Simulation summary

At the r2SCAN+rVV10 level, La2Te5 [Cmcm] shows a V/N of 32.1 Å³/atom.

At the HSE06 hybrid DFT level, Y₂CS [R3̄m] shows a theoretical direct band gap of 0.75 eV, a volumetric mass density of 4.87 g/cm3 and a ΔE vs. competing phases of -45 meV/atom.

At the HSE06 hybrid DFT level, Ta6O5N2 [I4/mmm] shows a theoretical band gap of 0.00 eV.

According to r2SCAN meta-GGA, ScAlO₃ (scandium orthoaluminate) [P6₃/mmc] has a magnetic moment per atom of 0.00 μB/atom.

According to r2SCAN meta-GGA, Cr3Al2Ge4 [Fdd2] has a volumetric mass density of 6.38 g/cm3, a ΔE vs. competing phases of 140 meV/atom, a cohesive energy of the solid of 3.65 eV/atom and a density of states at the Fermi energy of 0.32 per eV per atom.

According to r2SCAN+rVV10, HgCdAsBr [P2/m] has a splitting between the lowest and next conduction bands at the conduction band minimum of 1.08 eV, a smallest separation ΔE_min to the next band for near-edge hole states of 0.80 eV, a smallest principal effective mass of holes of 0.19 m_0, a hole effective mass in the heaviest direction of 1.83 m_0, a magnitude of the exchange splitting of the valence band edge of 0.00 eV and a VB1–VB2 splitting at the VBM of 1.02 eV.

According to r2SCAN, from the Fermi surface, TlTiS₂ [P6₃/mmc] has a ⟨ħω_p⟩ of 3.90 eV.

According to r2SCAN meta-GGA, Ru₂TiSi [Fm3̄m] has a magnetic moment per atom of 0.00 μB/atom.

At the r2SCAN meta-GGA level, Ti₃WN₄ [Pm3̄m] shows a magnetic moment per atom of 0.00 μB/atom.

At the Boltzmann transport at a constant relaxation time (r2SCAN's bands fitted to HSE06's, without spin-orbit coupling) level, Te₈Se [C2] (temperature: 300, bands: hse06, doping: 18) shows a p-type Seebeck coefficient S at 10¹⁸ cm⁻³ and 300 K (CRTA) of 571 μV K⁻¹, an inertial effective mass at 300 K for hole doping of 10¹⁸ cm⁻³ of 0.3 m_0, a hole complexity factor at p = 10¹⁸ cm⁻³ and T = 300 K of 15, a peak thermoelectric power factor (PF) for holes at 300 K with a constant relaxation time of 10 fs of 35.5 μW/(cm K²), a peak thermoelectric power factor (PF) for holes along the most favourable axis at 300 K with a constant relaxation time of 10 fs of 54.6 μW/(cm K²) and a p-type PF_best/PF_worst at 300 K and the optimal doping for the best axis of 2.3.

At the r2SCAN+U+rVV10 level, Fe₂O(CO₂)F₄ [P2₁/c] shows a magnetic moment per atom of 0.00 μB/atom.

According to Boltzmann equation in r2SCAN, GdSiBO₅ [P2₁/c] (temperature: 300) (remark: without scattering by spins) has a r2SCAN direction-averaged lattice thermal conductivity κL at 300 K of 8.3 W/(m·K), a lowest directional κL at 300 K (r2SCAN, phonon BTE) of 7.51 W/(m·K) and a κL,max/κL,min at 300 K (r2SCAN, BTE) of 1.23.

According to r2SCAN+rVV10, Ga3Hf4N4Cl4 [P-1] has a volumetric mass density of 6.84 g/cm3, a ΔE vs. competing phases of 59 meV/atom, a cohesive energy of the solid of 5.72 eV/atom and a density of states at the Fermi energy of 0.09 per eV per atom.

According to DFT (PBEsol), Pt3Ga2 [R-3c] has a volumetric mass density of 15.61 g/cm3, a ΔE vs. competing phases of 151 meV/atom and a density of states at the Fermi energy of 0.18 per eV per atom.

According to r2SCAN+rVV10, the (201) surface of Ti6PbTe [Pm-3] has a specific surface energy of 1.65 J m⁻².

At the r2SCAN meta-GGA level, MgHf₃N [Cmcm] shows a magnetic moment per atom of 0.00 μB/atom.

According to HSE06 hybrid DFT, LiMgSb [P4/nmm] has a theoretical direct band gap of 1.43 eV.

At the HSE06 hybrid DFT level, NaMo₃Tc₃Te₃Se₃S₂ [R3] shows a theoretical band gap of 1.58 eV.

According to r2SCAN, with independent particles, LaIrSi₃ [I4mm] has an extinction coefficient κ of the film at a wavelength of 193 nm of 2.22, a film n at 193 nm of 1.76 and a film thickness required to reach an optical density of 3 at 193 nm of 48 nm.

Measurements on GaSb (F-43m) find a thermal conductivity of 0.33 W/(cm K) (zincblende). According to Boltzmann equation in r2SCAN, zinc-blende gallium(III) antimonide (temperature: 300) has a r2SCAN direction-averaged lattice thermal conductivity κL at 300 K of 37.7 W/(m·K), a lowest directional κL at 300 K (r2SCAN, phonon BTE) of 37.71 W/(m·K), a κL,max/κL,min at 300 K (r2SCAN, BTE) of 1.00, a mean ratio of phonon line width to phonon frequency at 300 K (DFT-BTE, r2SCAN) of 0.50 % and an off-diagonal share of the lattice thermal conductivity at 300 K from r2SCAN Boltzmann transport of 0.00 %.

At the r2SCAN+rVV10 level, the (114) surface of LiThSb2 [I4/mmm] shows a specific surface energy of 0.88 J m⁻².

According to r2SCAN meta-GGA, CoAl₅(BO₃)₆ [P321] has a formation energy from the elements of -2.78 eV/atom.

At the r2SCAN+rVV10, from the Fermi surface level, LiSb₄Se₄S₄ [F4̄3m] shows a ⟨ħω_p⟩ of 2.74 eV.

At the r2SCAN meta-GGA level, CaPt₂O₄ [P4₂/mmc] (remark: the magnetic order is undecided) shows a maximum on-site magnetic moment of 0.10 Bohr magnetons, a saturation magnetic polarisation Js of 0.07 T, an abs(P(EF)) of 26 % and an energy change from FM to the most stable non-FM ordering of 2 meV per magnetic atom.